First-principles data

- Cd6 S5 Te1 [#146], uniaxial strain ∥ [1-100]: +1%: DFT-HSE06 calculated band gap 1.87 eV